Simulation summary

p(2×2) buckled-dimer reconstruction of clean Si(100), band of the rock of CH3 bonded to Si (mixed with the antisymmetric Si-C stretch of CH3 bonded to Si; the 3rd highest in wavenumber of 3 such; 3 modes per cell) at the reacting site after the step SiMe3Cl → SiMe3* + Cl*, 1.2 nm² cell by r²SCAN+rVV10 (remark: the product may have lower forms) => harmonic wavenumber of the band's lowest mode 677 cm-1, harmonic wavenumber of the band's highest mode 699 cm-1
Gd,Ga-codoped m-ZrO<sub>2</sub> (P21/c), 3.12% Gd and 3.12% Ga per cation site, compensating V_O on 1.56% of O sites, stress-free, one quasi-random Zr30GdGaO63 cell by DFT (LDA) (remark: not checked against measurements) => energy relative to the polar Pca21 phase -30.1 meV per formula unit
Pca2₁ Hf<sub>0.5</sub>Zr<sub>0.5</sub>O<sub>2</sub> with 3.12% Ca on cation sites, compensated by vacancies on 1.56% of O sites, stress-free, one quasi-random Zr16Hf15CaO63 cell, single domain, axis 1 the long one and 3 along the polarization as counted from fluorite by DFT-r2SCAN (remark: not checked against measurements) => piezoelectric constant d33 -1.4 pm/V, piezoelectric constant d31 -2.9 pm/V, piezoelectric constant d32 -2.6 pm/V, piezoelectric constant d15 -3.1 pm/V, piezoelectric constant d24 7.4 pm/V, piezoelectric constant d33,f of a clamped film (along c) -3.13 pm/V
bare Ru(0001), HfCl4 adsorbed on a full inhibitor layer of butanal (bound by butanal → C4H7O* + ½ H2; 3.8 per nm²), 1.57 nm² cell by rev-vdW-DF2//r²SCAN+rVV10 (remark: not checked against measurements; it binds more strongly between the inhibitors) => molecular adsorption energy (negative if bound) -0.42 eV
4H-SiC (P63mc) with Sb on 2.78% of the C sites (1.3×10²¹ cm⁻³), periodic array of neutral dopants, site beside 4 Si (hexagonal), at the undoped r2SCAN lattice, site symmetry 3m, no spin-orbit coupling by DFT-r2SCAN (remark: not checked against measurements; another form is close in energy, and other methods may prefer it) => band velocity relative to the undoped band's (corrected for the array's band folding, at the Fermi surface) 0.97, spectral weight kept by the unfolded band (at the Fermi surface) 71 %, share of the band on Sb (at the Fermi surface) 5.4 %, share of the band on the replaced atom before doping (at the Fermi surface) 0.7 %
zinc-blende GaAs (F-43m), Mg migration by the interstitial mechanism, path: the lowest for long-range travel, charge +2 by DFT-PBEsol (remark: a rival form or path lies close; the same calculation in r2SCAN missed its lab check) => migration volume (positive if pressure raises the barrier) 3.4 Å³, slope of the migration barrier with tensile biaxial strain in the (001) plane -16 meV/%, slope of the migration barrier with tensile strain under uniaxial stress along [110] (minimum over orientations) -24 meV/%, slope of the migration barrier with tensile strain under uniaxial stress along [110] (maximum over orientations) 8 meV/%
elementary step AlBr<sub>2</sub>Cl* + * → AlBr<sub>2</sub>* + Cl* on Al<sub>3</sub>Ti(110) with Al termination by harmonic transition-state theory on RPBE//rev-vdW-DF2 => log10 of the forward rate constant in s⁻¹ (200 °C) 10.7, log10 of the forward rate constant in s⁻¹ (300 °C) 11.1, log10 of the forward rate constant in s⁻¹ (400 °C) 11.3, log10 of the backward rate constant in s⁻¹ (300 °C, per site at unit coverages) 11.2, log10 of the reaction probability per collision from the gas (300 °C) 0.0
wurtzite CoO(0001) with 5.7 bridging OH per nm² (a model of cobalt's native oxide), reaction HfCl4 → HfCl3* + Cl* at a full inhibitor layer of butanethiol (bound by BuSH + OH* → C4H9S* + H2O; 5.7 per nm²), less one molecule per cell,, 1.40 nm² cell by HSE06-D3(BJ)//r²SCAN+rVV10 (remark: not checked against measurements; in the adsorbed product the ligand only bridges to the surface; other bonds change too) => reaction energy (from the separated reactants to the adsorbed products) -1.33 eV